First-principles data

compound & space group & system & functional & remark & result \\
\hline
the gas-phase reaction Mg(OMe)2 → Mg(OMe) + OMe & - & - & a collision-limit estimate on r2SCAN-D4//PBE0-D3(BJ) & not checked against measurements & upper-bound log10 k(p→∞) at 200 °C, with k in s⁻¹ -21.8; upper-bound log10 k(p→∞) at 300 °C, with k in s⁻¹ -14.8; upper-bound log10 k(p→∞) at 400 °C, with k in s⁻¹ -9.9 \\
wurtzite ZnO & P6$_3$mc & sodium-fluorine pair (Na$_\text{Zn}$–F$_\text{O}$), charge 0, atom: Na with 3 O at 2.16 to 2.18 Å and 1 F at 2.19 Å, part of the defect & HSE06 ΔSCF on r2SCAN geometries & such values missed their lab check, which had only other elements & Na 1s XPS chemical shift vs. Na on the Zn site (q = -1) 0.97 eV \\
CH$_2$C(N)N/NiSi(111) with mixed Ni/Si termination & - & - & optB88-vdW//rev-vdW-DF2 & the same calculation in rev-vdW-DF2 missed its lab check & formation energy relative to CH$_4$(g), NH$_3$(g) and H$_2$(g) 2.03 eV \\
CF$_3$ on unpassivated, bare Ir(111) & - & coverage 0.98 per nm², intact & vdW-DF2 & - & shortest bond from adsorbate C to surface Ir 2.11 Å \\
an interstitial O at the 180° domain wall on (010) in polar orthorhombic (Pca21) HfO2 & - & with the tetragonal pattern reversed and the polar layers in register, which is locally Pbca, charge -2, defect at (0, 0, 0.5) of the non-polar parent's cell, one defect per 53 Å² of wall, wall moving with oxygen crossing the cation plane & PBEsol on r2SCAN+rVV10 geometries & not checked against measurements & activation energy for motion of an equal area of pristine domain wall 0.806 eV \\
amorphous InGaZnO_x (In/Ga/Zn molar ratio 4/1/1) & - & In atom (with a share of the trapped electrons; neighbours O at 2.11, 2.14, 2.26 and 2.35 Å; H at 2.25 Å; nearest metal In at 2.90 Å; 1.99 Å from the defect) at an O vacancy holding one H (charge -1; as H on metal; the missing O was bonded to 4 In; nearest metals In at 1.8 Å, In at 2.0 Å, In at 2.6 Å, In at 2.8 Å and In at 3.4 Å) & LAK on r2SCAN geometries & such values missed their lab check, which had only other elements; a learned potential made the glass; it may ionize in a larger cell; metals trap two of the electrons, and in HSE06 such forms are almost never as stable as charge +1; the sign means little, as η is near 1 & ¹¹⁵In C_Q 116 MHz; electric-field-gradient (EFG) asymmetry η 0.89 \\
anatase cell of 8 TiO$_2$ units with 2 Sc and 1 Mo occupying Ti positions & - & lowest arrangement found, stress-free, space group Cm & r2SCAN+rVV10 & not checked against measurements & O weight at the valence band maximum (VBM) 0.98; Mo-projected weight of the conduction band edge 0.61; Ti-projected weight of the conduction band edge 0.14; O-projected weight of the conduction band edge 0.13; Sc-projected weight of the conduction band edge 0.12 \\
the reaction SiCl2CH3* → SiClCH3* + Cl* on Si-terminated PtSi(011) (axes b < a < c) & - & - & rev-vdW-DF2 & - & d$_{TS}$(Si-Cl), breaking bond 2.65 Å; abs(ν$_{imag}$) at the TS, rigid slab 81 1/cm; q$_{Bader}$(ads) at the TS -0.12 e; zero-point energy correction to the forward activation energy -0.03 eV \\